Simulation summary

Compound; Case; Theory; d_min(H_ads···Co_surf), nonbonded [angstrom]
BuSH adsorbed on Co(0001), with a full layer of H in fcc hollows; adsorbed without dissociation, 1.19/nm²; r2SCAN+rVV10; 2.94